Formula; Space group; Method; E_f [eV per atom]
Y2ScB4N; R-3m; PBE; -0.90
NdTcB2O8; C2; r²SCAN+rVV10; -2.46
Au2IBr; C2/m; r²SCAN+D4; -0.06
La3Mg; Fm-3m; PBE; 0.05
NiP; Cmc21; PBE; -0.44
Ba3Er4O9; P3; r2SCAN; -3.44
VFe2Ru; P4mm; r2SCAN; -0.17
Ag5Au3Hg4P8; P2/m; r²SCAN+rVV10; -0.06
CuHf2N3; R-3m; r2SCAN; -1.43
WGeP; C2/m; r2SCAN; -0.16
Y(OH)2I; P21/m; r²SCAN+rVV10; -2.07
BiMnTaO6; P-31c; r²SCAN+U; -2.28